Computed values

formula & space group & case & method & result \\
\hline
tetragonal AsIn₂P & P4̄m2 & temperature: 300 & r2SCAN+rVV10 & r2SCAN-BTE phonon thermal conductivity at 300 K, maximised over all directions 38.97 W/m-K; lattice contribution to the thermal conductivity at 300 K (directional average, single isotope per element, r2SCAN + BTE) 38.12 W/m-K; four-phonon (4ph) share of scattering among the phonons responsible for heat transport at 300 K from the Peierls–Boltzmann equation in r2SCAN 33.0 %; r2SCAN BTE mean free path Λ50 at 50% thermal conductivity accumulation at 300 K 927.9 nm; κL along a at 300 K (BTE, r2SCAN) 38.97 W/m-K; component of the lattice thermal conductivity tensor along b at 300 K (DFT-r2SCAN, BTE) 38.97 W/m-K \\
tetragonal Y₅Bi₄Te₅ (yttrium bismuth telluride) & I4/mmm & - & r2SCAN+rVV10 & magnetic moment per atom 0.00 Bohr magnetons per atom \\